Crystal & Space group & Theory & Enthalpy of formation [eV/atom] & experimental value \\
\hline
tetragonal Ge1 La1 O1 Zn1 & P4/nmm, No. 129 & r2SCAN & -1.8 & - \\
cubic Hf1 Ir1 Ni1 Ti1 & F$\bar{4}$3m, No. 216 & r2SCAN & -0.7 & - \\
orthorhombic Ag1 Ni2 Sr6 & Immm, No. 71 & r2SCAN & 0.0 & - \\
hexagonal K1 S2 Sc1 & P6$_3$/mmc, No. 194 & r2SCAN & -2.0 & - \\
orthorhombic Co1 Rh1 Y2 Zn1 & Imm2, No. 44 & r2SCAN & -0.5 & - \\
NdBi & Fm-3m & r2SCAN+rVV10 & -1.2 & formation enthalpy -53.2 kcal/mol (NaCl type) \\
Mo$_5$SiB$_2$ (T2) & - & r2SCAN & -0.4 & - \\
hexagonal Ga4 Sr3 Zn2 & P$\bar{6}$m2, No. 187 & r2SCAN & -0.5 & - \\
Pr2Fe12P7 & P3 & r2SCAN & -0.5 & - \\
triclinic C$_6$H$_{11}$O$_5$N & P1, No. 1 & r2SCAN+rVV10 & -0.6 & - \\
Cs3Bi5Cu2S10 & Pnnm & r2SCAN+rVV10 & -0.7 & - \\
orthorhombic B1 Mg1 O4 Y1 & Pnma, No. 62 & r2SCAN & -3.2 & - \\
monoclinic La1 Np2 Rb3 Te6 & C2/m, No. 12 & r2SCAN+rVV10 & -1.5 & - \\
trigonal Pt3 Sc2 Sn1 & P$\bar{3}$m1, No. 164 & r2SCAN & -1.1 & - \\
monoclinic Br2 Hg1 I2 In4 & C2/m, No. 12 & r2SCAN+rVV10 & -0.5 & - \\
monoclinic Be1 Cs1 I4 In1 & P2$_1$/m, No. 11 & r2SCAN+rVV10 & -1.0 & - \\